Calculated properties

Within r2SCAN+rVV10//rev-vdW-DF2, CH3* on F-precovered Ir(211), 12.8 F nm⁻² (slab area 1.09 × 10⁻¹⁴ cm² per cell) (remark: the same calculation in rev-vdW-DF2 missed its lab check on clean surfaces; the layer rearranges into a higher form than its reference, and a lower one may exist) is found to have an adsorption energy (negative if bound) of -2.12 eV and a change in adsorption energy from the clean surface (positive if weaker) of 0.61 eV.
the reaction Si2H6* → 2 SiH3* on Co/Si-terminated CoSi(100) precovered with 2.6 acac per nm² (1.56 nm² cell, acac: acetylacetonate) was studied in harmonic transition-state theory on rev-vdW-DF2 (remark: this method missed its lab check on clean surfaces' barriers; the barrier may be too high, as the path starts above the reactants' lowest state), where its log10 of the backward rate constant in s⁻¹ (300 °C, per site at unit coverages) equals 0.5 and its log10 of the reaction probability per collision from the gas (300 °C, if the layer doesn't block it) equals -11.2.
Within r2SCAN+rVV10//rev-vdW-DF2, the elementary step HCOOH(ad) → COOH(ad) + H(ad) on acac-modified Mo(110) (ligand density 2.3 nm⁻²) (1.75 nm² cell, acac: acetylacetonate) (remark: not checked against measurements; the layer has a lower arrangement that the search missed) is found to have a reaction energy (each species adsorbed separately) of -0.73 eV.
the polar Pca2₁ phase of Hf0.5Zr0.5O2 with 6.25 cat.% Y and 3.12 cat.% W (fully relaxed, one Zr15Hf14Y2WO64 SQS, uniform shift-across (SA) switching path through Pbcm, O passing through the cation planes) was studied in LDA (remark: the same calculation in r2SCAN+rVV10 missed its lab check; real films switch at far lower fields), where its intrinsic coercive field from the path's steepest slope (forward) equals 16.6 MV/cm and its intrinsic coercive field from the path's steepest slope (backward) equals 16.5 MV/cm.